We ran r2SCAN on Cr at the Σ19 (116)[1-10] STGB in bcc Mo (solute swapped for a Mo atom 3.3 Å from the plane of the boundary, one per 0.61 nm² of boundary area) (remark: this method missed its lab check) and found that its segregation energy from substitutional solution in bulk molybdenum (negative when the solute is bound) is -0.10 eV. We ran r2SCAN on Na at the Mo(001)/TiN(001) coincidence interface (substitution at the most compressed Mo site, coverage one solute per 0.79 nm², 8 and 9 surface cells matched, relative rotation 45°, TiN strained -0.7% and -0.7%) (remark: not checked against measurements; an idealized interface, with no sites tried inside the TiN) and found that its segregation energy from substitutional solution in bulk molybdenum (negative when the solute is bound) is -0.72 eV.